{"formula": "CuAlGe2As4", "sg": "I-4", "xc": "r2SCAN+rVV10", "volumetric mass density [g/cm³]": 5.07, "energy above the convex hull of competing phases [meV atom⁻¹]": 4, "cohesive energy [eV per atom]": 3.72}
{"formula": "Cs₂O", "sg": "Fm3̄m", "xc": "DFT (r2SCAN)", "volumetric mass density [g/cm³]": 5.04, "energy above the convex hull of competing phases [meV atom⁻¹]": 76, "cohesive energy [eV per atom]": 2.44, "observed": "Cs2O (R-3m): density 4.65 g/cm³, cohesive energy 2.5 eV per atom"}
{"formula": "ICl", "sg": "Cmcm", "xc": "r2SCAN+rVV10", "volumetric mass density [g/cm³]": 4.00, "cohesive energy [eV per atom]": 1.61, "observed": "ICl (α, P21/c): density 3.86 g/cm³ (273 K)"}
{"formula": "CuMnInSe₂", "sg": "Cm", "xc": "DFT (r2SCAN)", "volumetric mass density [g/cm³]": 5.72, "energy above the convex hull of competing phases [meV atom⁻¹]": 142, "cohesive energy [eV per atom]": 3.42}
{"formula": "Mn₂SeS", "sg": "R3̄m", "xc": "r2SCAN+rVV10", "volumetric mass density [g/cm³]": 5.02, "energy above the convex hull of competing phases [meV atom⁻¹]": 28, "cohesive energy [eV per atom]": 4.16}
{"formula": "KCuH₂", "sg": "I4̄2d", "xc": "DFT (r2SCAN)", "volumetric mass density [g/cm³]": 3.26, "cohesive energy [eV per atom]": 2.50}
{"formula": "PbBiO₂Br", "sg": "I4mm", "xc": "DFT (r2SCAN)", "volumetric mass density [g/cm³]": 8.44, "energy above the convex hull of competing phases [meV atom⁻¹]": 14}
{"formula": "Th₂SbN₂", "sg": "I4/mmm", "xc": "DFT (PBE)", "volumetric mass density [g/cm³]": 8.92, "energy above the convex hull of competing phases [meV atom⁻¹]": -176, "cohesive energy [eV per atom]": 6.68, "Fermi-level density of states [per eV per atom]": 0.18, "observed": "density 9.17 g/cm³ ((Na0.25Bi0.75)2O2Cl type, X-ray density)"}
{"formula": "Dy₂NiAs₂", "sg": "P6₃/mmc", "xc": "DFT (r2SCAN)", "volumetric mass density [g/cm³]": 8.67, "energy above the convex hull of competing phases [meV atom⁻¹]": 30, "Fermi-level density of states [per eV per atom]": 0.23}
{"formula": "TeO₂", "sg": "P4̄2₁m", "xc": "r2SCAN+rVV10", "volumetric mass density [g/cm³]": 5.23, "energy above the convex hull of competing phases [meV atom⁻¹]": 27, "cohesive energy [eV per atom]": 3.83, "observed": "TeO2 (P41212): cohesive energy 241.8 kcal/mol; TeO2 (tetragonal 422, P41212): density 5990 kg/m³"}
{"formula": "Li₂CoAl₃", "sg": "P3̄m1", "xc": "DFT (r2SCAN)", "volumetric mass density [g/cm³]": 3.31, "cohesive energy [eV per atom]": 3.34, "Fermi-level density of states [per eV per atom]": 0.37}
{"formula": "GaN₄O₄F₇", "sg": "P1", "xc": "r2SCAN+D4", "volumetric mass density [g/cm³]": 2.58, "energy above the convex hull of competing phases [meV atom⁻¹]": -4}
{"formula": "SrAg₂O₂", "sg": "I4₁/amd", "xc": "DFT (r2SCAN)", "volumetric mass density [g/cm³]": 6.68, "cohesive energy [eV per atom]": 3.92}
{"formula": "Zr₆Ni₆TlPb₅", "sg": "C222", "xc": "DFT (r2SCAN)", "volumetric mass density [g/cm³]": 9.96, "energy above the convex hull of competing phases [meV atom⁻¹]": 29, "cohesive energy [eV per atom]": 4.79, "Fermi-level density of states [per eV per atom]": 0.33}